DFT results

Q: What does r2SCAN ΔSCF give for an O atom (neighbours Zn at 2.00 Å (which has 4 O), Zn at 2.00 Å (4 O), In at 2.11 Å (4 O), In at 2.16 Å (5 O); 2.52 Å from the defect) at an O vacancy holding one H (charge +1; as H on metal; the missing O was bonded to 1 In, 1 Ga and 1 Zn; nearest metals Ga at 2.0 Å, In at 2.1 Å, Zn at 2.7 Å, In at 3.1 Å and Ga at 3.4 Å) in amorphous InGaZnO₄ generated with a cooling rate of 270 K/ps (remark: not checked against measurements; a learned potential made the glass; without the cell's charged background, about 0.2 eV higher per unit of positive charge)?
A: The core-level O 1s binding-energy shift (relative to its element's mean in the defect-free film) is 0.49 eV.

Task: estimate the RPBE result for an Oᵢ center in metallic silver (Fm3̄m) (remark: not checked against measurements).
Answer: formation energy relative to that of O's most stable site 0.00 eV

Task: estimate the hybrid DFT (HSE06) result for a Cᵢ center in c-elemental silicon (charge +1, spin 1/2, about C2v symmetry, nucleus: Si with 4 Si at 2.34 to 2.36 Å, 5.32 Å from the atom with the most spin, mean of 4 alike) (remark: the isotropic part lacks core polarization).
Answer: principal ²⁹Si hyperfine value (smallest in size) -6.28 MHz, principal ²⁹Si hyperfine value (middle in size) -6.62 MHz and principal ²⁹Si hyperfine value (largest in size) -10.7 MHz

Q: What does RPBE//rev-vdW-DF2 give for the reaction CH2CHCHCH* → CHCHCHCH* + H* on Si-terminated hexagonal MoSi2(10-11) (remark: the barrier may be far too high, as the path may not begin at the reactant's lowest pose)?
A: The activation barrier from the adsorbed reactant is 0.91 eV.

Task: estimate the DFT (r2SCAN) result for an O atom (bonded to 4 Zn; 3.21 Å from the defect) at an O vacancy holding one H (charge +1; as H on metal; the missing O was bonded to 1 In, 1 Ga and 2 Zn; nearest metals Ga at 1.9 Å, Zn at 2.0 Å, In at 2.5 Å, Zn at 2.6 Å and Zn at 3.3 Å) in non-crystalline In–Ga–Zn oxide with [In]:[Ga]:[Zn] = 1:1:4 (remark: such values missed their lab check; a learned potential made the glass).
Answer: quadrupole coupling C_Q of ¹⁷O -2.43 MHz and field-gradient asymmetry η 0.62

Task: estimate the rev-vdW-DF2 result for the reaction AlCpI* → AlI* + (Cp)* on Al-terminated γ-TiAl(110).
Answer: Al-C distance in the transition state (breaking bond) 2.73 Å, magnitude of the transition state's imaginary frequency (rigid slab) 13 cm-1, net Bader charge on the adsorbate in the transition state -0.98 e and zero-point correction to the forward barrier -0.02 eV

Q: What does rev-vdW-DF2 give for CCCHCHCHO* → CHCHCHCC* + O* on Cu(111) (remark: this method missed its lab check)?
A: The activation barrier from the adsorbed reactant is 1.55 eV.

Q: What does r2SCAN+rVV10//rev-vdW-DF2 give for the reaction CH3NHCCH2* → CH2CNHCH2* + H* on Rh(111) (remark: the same calculation in rev-vdW-DF2 missed its lab check; the slab's lower magnetic state isn't used)?
A: The activation barrier from the adsorbed reactant is 0.77 eV.